## reaction Ir(C2H4)2(acac)* → Ir(C2H4)(acac)* + C2H4* on Ir(111), acac: acetylacetonate
rev-vdW-DF2 results
remark: it probably has a faster way to split; DFT didn't follow the whole path
transition-state Ir–C bond length for the bond being broken: 2.16 angstrom
imaginary frequency of the transition state (magnitude, rigid slab): 274 cm⁻¹
net charge on the adsorbate at the saddle point (Bader partitioning): 0.02 e
ZPE correction to the forward barrier: -0.05 eV

## SrTiO₃ (perovskite), (001) film at +2% biaxial strain, space group Ima2
r2SCAN+rVV10 results
remark: not checked against measurements
mean strontium–ligand distance: 2.751 angstrom
shortest Sr–ligand distance: 2.639 angstrom
effective CN of Sr atoms: 11.2
largest strontium shift from the ideal position: 0.13 angstrom
mean titanium–ligand distance: 1.942 angstrom
shortest Ti–ligand distance: 1.873 angstrom

## amorphous indium gallium zinc oxide with an atomic ratio of In:Ga:Zn = 3:1:1, Zn atom (bonded to 5 O at 1.92 to 2.35 Å), quenched structure 2, no defects
LAK on r2SCAN geometries results
remark: such values missed their lab check; a learned potential made the glass
electric quadrupole interaction constant C_Q(⁶⁷Zn): -25.1 MHz

## free pair of neutral scandium and lead atoms, Sc → Pb (at rest), vs. E_lab, classical scattering on the repulsive part of V(r), lowest state found
scalar-relativistic r2SCAN results
remark: not checked against measurements
nuclear stopping power per unit atomic number density at 122 eV: 178 eV Å²
nuclear stopping power per unit atomic number density at 365 eV: 324 eV Å²
nuclear stopping power per unit atomic number density at 1217 eV: 580 eV Å²
nuclear stopping power per unit atomic number density at 3651 eV: 915 eV Å²

## Pca2_1 Hf₀.₅Zr₀.₅O₂ (111) slab in vacuum (3 cation layers), polarization along c, alternating Hf and Zr planes, 4 O per 45 Å² cell on each surface replaced by 2 F each
r2SCAN+rVV10 results
remark: not checked against measurements; includes the effect of the field from its faces' net charge; it may have no barrier to the lower form; only metastable
slab excess energy over the bulk crystal and isolated HF and H₂O at 0 K, divided by the combined area of both faces: -0.819 J m⁻²
E_rel w.r.t. bulk monoclinic P21/c, HF(g) and H₂O(g) at 0 K: -348.0 meV per cation
energy of the exchange reaction between the bare film and HF, evolving H₂O, per O replaced by 2 F (negative if exothermic): -1.708 eV
energy relative to the most stable structure found for this film: 51 meV per cation

## the reaction I2* → 2 I* on Si-terminated TaSi2(10-12)
rev-vdW-DF2 results
remark: not checked against measurements; the surface itself rearranges
ΔE_rxn (species adsorbed separately): -2.58 eV

## amorphous Si₂N₂O substrate exposing 1.7 NH₂, 3.4 OH and 3.4 NH sites per square nanometer, reaction N-H* + MoF6 → N-MoF5* + HF, 1.18 nm² surface unit cell
optB88-vdW//r2SCAN+rVV10 results
remark: r2SCAN+rVV10 missed its lab check on barriers; its edge-sharing tetrahedra may be unusually reactive; one patch of a glass that a learned potential made; the slab has a lower form
ETS relative to the separated reactants: -0.03 eV

## adlayer of Cp on Si-terminated IrSi(011) (axes b < a < c), 1.57 nm² surface supercell
rev-vdW-DF2 results
remark: not checked against measurements
average formation energy per adsorbed species at 5.1 per square nanometre, relative to CH₄ and H₂ in the gas phase: 5.46 eV

## wurtzite AlN with Sr on 8.33% of the cation sites and Si on 8.33% of the cation sites, stress-free, one quasi-random Al40Sr4Si4N48 cell
r2SCAN results
longitudinal acoustic velocity along c (open circuit): 10.04 km s⁻¹

## bare monoclinic ZrO2(-111), surface Zr atom (bonded to 7 O; 1.4 Å below the surface's top heavy atom; one of 3 alike)
r2SCAN on r2SCAN+rVV10 geometries results
Bader charge on Zr in the ground state: 2.63 e
Bader charge on core-ionised Zr, counting the hole's positive charge: 2.68 e

## interstitial B in a stack of amorphous HfO2 between TiN(001) electrodes with 5.2 more O per nm², 2.4 Å from the electrode's outer plane at interface 1, 8.6×10¹³ per cm²
r2SCAN results
remark: one site in one model; includes a wider rearrangement of the stack; another form of the defect shifts it differently; only its sign was checked against measurements
change in the barrier to electrons at the gate electrode (positive when the effective work function goes up): -0.04 eV

## bixbyite In2O3 (Ia-3), vacancy of In, charge +2, spin 3/2, on the In site with 6 O at a mean 2.19 Å, about C2 symmetry, nucleus: In with 6 O at 2.15 to 2.24 Å, 4.79 Å from the atom with the most spin
PBEsol on HSE06 geometries results
remark: a lower, rearranged state exists; the state is in doubt; the ground state is unsure; not a gapped ground state in this method; the isotropic part lacks core polarization
¹¹⁵In isotropic hyperfine constant: -11.2 MHz
anisotropic ¹¹⁵In hyperfine interaction constant b (A∥ = a + 2b): -0.26 MHz

## CH3 adsorbed on Al-terminated θ-CuAl2(001) precovered with 4.1 CH3 per nm², 1.46 nm² cell
r2SCAN+rVV10//rev-vdW-DF2 results
remark: the same calculation in rev-vdW-DF2 missed its lab check on clean surfaces; the surface itself rearranges
chemisorption or physisorption energy (negative if bound): -2.33 eV
E_ads − E_ads(clean surface), positive if weaker: -0.23 eV

## formation of Ta(HBr)NBr₂* from Ta(NH)Br₃* on the N-terminated (10-11) facet of ε-phase TaN
harmonic transition-state theory on rev-vdW-DF2 results
remark: this method missed its lab check on barriers; only an estimate, as no saddle converged
log10 of the rate constant of the forward reaction in s⁻¹ at 200 °C: -9.3
log10 of the rate constant of the forward reaction in s⁻¹ at 300 °C: -5.4
log10 of the rate constant of the forward reaction in s⁻¹ at 400 °C: -2.6
log10(k_rev/s⁻¹) at 300 °C: 7.7

## C54-titanium disilicide, Ge–vacancy complex (Ge_Si–Vac_Si), in the most stable geometry along its diffusion pathway
PBEsol results
remark: a rival form or path lies close; not checked against measurements
lowest eigenvalue of the elastic dipole tensor (positive for lattice expansion): -0.1 eV
median of the three elastic dipole tensor eigenvalues (positive when the crystal tends to expand): 0.5 eV
largest eigenvalue of the defect force-dipole tensor (positive when the defect expands the lattice): 3.2 eV

## molybdenum (Im-3m), cell and coordinates from the r²SCAN meta-GGA
r2SCAN + Boltzmann transport with a constant mean free path results
remark: this method missed its lab check; the mean Hall coefficient's sign depends on the scattering that is assumed; the bands' parts of the mean Hall coefficient nearly cancel, so unequal scattering could change even its sign
low-field Hall coefficient R0 at T = 295 K: -0.039 ×10⁻¹⁰ m³/C

## bimolecular gas-phase exchange WCl₆ + SiH₂I₂ → WCl₅I + SiH₂ClI
transition-state theory with Eckart tunneling on r2SCAN-D4//ωB97X-D3(BJ) results
remark: not checked against measurements
log₁₀[k∞(100 °C)/(cm³ molec⁻¹ s⁻¹)]: -37.3
log₁₀[k∞(200 °C)/(cm³ molec⁻¹ s⁻¹)]: -32.6
log₁₀[k∞(300 °C)/(cm³ molec⁻¹ s⁻¹)]: -29.5
log₁₀[k∞(400 °C)/(cm³ molec⁻¹ s⁻¹)]: -27.3

## Si(100)-(2×1), with one OH and one H on each dimer, and every OH on the same side of the row, reaction O-H* + SiH2Cl2 → O-SiH2Cl* + HCl (first ligand exchange), 1.18 nm² cell
transition-state theory on rev-vdW-DF2//r2SCAN+rVV10 results
remark: r2SCAN+rVV10 missed its lab check on barriers
lg(r/s⁻¹) per vacant site for reaction from the gas phase at 100 °C and 1 Torr: -0.1
lg(r/s⁻¹) per vacant site for reaction from the gas phase at 200 °C and 1 Torr: 0.0
lg(r/s⁻¹) per vacant site for reaction from the gas phase at 300 °C and 1 Torr: 0.0
lg(r/s⁻¹) per vacant site for reaction from the gas phase at 400 °C and 1 Torr: 0.1
log10 of the first-order rate constant in s⁻¹ for barrier crossing from the adsorbed state at 100 °C: 5.9
log10 of the first-order rate constant in s⁻¹ for barrier crossing from the adsorbed state at 200 °C: 7.2

## w-GaN:Er with Er at 16.7% of cation sites, cell and ions relaxed to zero stress, single Ga₄₀Er₈N₄₈ SQS cell
r2SCAN+rVV10 results
remark: not checked against measurements
static relative permittivity εr normal to c at constant strain: 10.34
static k value along c at fixed strain: 12.11

## titanium monosilicide (Pnma), Si_Ti–V_Ti defect complex
r2SCAN results
remark: this method missed its lab check on diffusion in compounds; its lowest form is 2 × Ti vacancy plus Si interstitial; a lower path may exist; uses lower magnetic states in which it wasn't relaxed
ETS for migration along [010], with the unreconstructed defect as the energy zero: 2.45 eV
migration energy Em (∥ c): 2.76 eV
c-axis diffusion activation energy Q, E_f + Em, stoichiometric composition at 300 °C: 8.46 eV
saddle-point energy relative to the unreconstructed defect, along c: 2.73 eV

## dissociative electron capture by gaseous SnClI₃ to give SnI₃ + Cl⁻
r2SCAN-D4//ωB97X-D3(BJ) results
remark: not checked against measurements
thermochemical onset at 0 K: -0.28 eV

## copper (Fm-3m), pair of substitutional rhodium (replacing copper) and interstitial carbon atoms, supercell of 108 sites, pair distance 1.87 Å, 4 shared host neighbours, C with 5 neighbouring Cu
r2SCAN results
remark: not checked against measurements
binding energy Eb (positive values indicate an attractive interaction): 0.514 eV

## MgO (Fm-3m), Pb on Mg's site, neutral
r2SCAN + T-matrix results
remark: not checked against measurements
resonant frequency of phonon–defect scattering: 2.9 THz

## corundum-type gallium sesquioxide, La atom occupying a Ga lattice site, growth conditions chosen to minimise the dopant's formation energy, chemical potentials of -4.66 eV (La) and -0.17 eV (Ga) referenced to the elements
r2SCAN with HSE06 band edges results
remark: not checked against measurements
energy of formation for net charge +2 with the electron chemical potential at the VBM: 2.12 eV
energy of formation for net charge 0 with the electron chemical potential at the VBM: 2.95 eV
formation energy for EF in the middle of the band gap: 2.95 eV

## layered hexagonal (held flat) Al0.83Sc0.17N with Y on 4.17% of the cation sites, stress-free, one quasi-random Al38Sc8Y2N48 cell
HSE06 on r2SCAN+rVV10 geometries results
remark: not checked against measurements
E_VBM − E_VBM(wurtzite), aligned at the anions: 1.33 eV
lowest unoccupied level relative to that of the wurtzite phase, aligned at the anions: -0.27 eV

## wurtzite aluminium nitride (P6₃mc), Ge–H complex (Ge_Al–Hᵢ), lowest-energy structure taken separately for each charge
DD-r2SCAN results
remark: the pair may not be bound; not checked against measurements
(0/2-) level relative to the valence band maximum: 5.75 eV
pressure coefficient of the energy separation from the VBM up to the (0/-2) level: 31 meV/GPa
pressure dependence of the (0/-2) level depth below EC, d(EC − ET)/dP: 13 meV/GPa

## gaseous Zr(MeCp)(OMe), name: methoxo(methylcyclopentadienyl)zirconium
ωB97M-V//ωB97X-D3(BJ) results
remark: not checked against measurements
vertical ionization potential: 5.51 eV
first adiabatic ionization energy: 5.47 eV
VEA: 0.08 eV

## a-InGaZnO₄ (low density, 5.24 g/cc), Zn atom (bonded to 3 O and 1 H; to 3 O without the defect; 1.75 Å from the defect) at interstitial H (charge -1; as H on metal; nearest metals Zn at 1.7 Å, Zn at 1.8 Å, Ga at 3.3 Å, In at 3.5 Å and In at 3.6 Å)
r2SCAN results
remark: not checked against measurements; a learned potential made the glass; usually not the lowest form at this charge; includes a lasting rearrangement of the glass; without the cell's charged background, about 0.2 eV higher per unit of positive charge; with the core hole its sign may differ
initial-state ΔBE(Zn 1s) vs. the Zn mean in the defect-free film: 0.21 eV
initial-state contribution to the Zn 1s binding energy shift, referenced to the same atom with no defect present: -0.01 eV

## Ti₃AlC(001)/amorphous HfO₂/Ti₃AlC(001), mean line of the regular O atoms 3 to 5.5 Å from the metal in the amorphous HfO2 in a stack
LAK ΔSCF on r2SCAN geometries results
remark: one small model of the interface; the oxide's binding energies are probably too high
O 1s core-level binding energy referenced to EF and calibrated against one experimental peak: 531.39 eV

## the gas-phase reaction PH2(OtBu) → PH2(OH) + Me2C=CH2
transition-state theory on PBE0-D3(BJ) results
remark: not checked against measurements
log10 of the high-pressure-limit rate constant in s⁻¹ at 200 °C: -8.9
log10 of the high-pressure-limit rate constant in s⁻¹ at 300 °C: -4.8
log10 of the high-pressure-limit rate constant in s⁻¹ at 400 °C: -1.9

## wolfram (Im-3m), substitutional Nb on the W site at the 1/2⟨111⟩ screw dislocation, b = 1/2⟨111⟩, line direction ⟨111⟩, defect spacing of 8.2 Å along the line
PBEsol results
remark: the same calculation in r2SCAN missed its lab check; only the best place tried, as it's hardly bound or is repelled
binding energy to the dislocation (positive = attractive): 0.02 eV

## otherwise H-terminated 4H-SiC(0001), reaction C2H5* → H* + C2H4(g) (β-hydride elimination; the group's β H atom goes to the Si atom that bore the alkyl) at two neighbouring top atoms (Si-C2H5 and Si-H), surface cell area 0.98 nm²
ωB97M-V//r2SCAN+rVV10 results
remark: not checked against measurements
overall reaction energy, products separated: 1.46 eV
reaction energy with products still adsorbed: 1.29 eV
desorption energy of the gas-phase product: 0.17 eV